{"formula": "(101)-oriented α-cristobalite SiO₂ with 2.4 O–TMS and 2.4 OH surface groups per 100 Å²", "case": "band of the antisymmetric Si-C stretch of CH3 bonded to Si (mixed with the rock of CH3 bonded to Si; one mode per cell) at the reacting site after the step O-H* + SiMe3(NMe2) → O-SiMe3* + HNMe2, 1.6 nm² supercell", "xc": "r2SCAN+rVV10", "remark": "one of several forms of this termination; the product may have lower forms", "⟨d⟩ of the stretching bonds [Å]": 1.864, "Cartesian interatomic force constant along the bond [eV/Å²]": 14.9, "relative contribution of the named vibration to the band [%]": 47}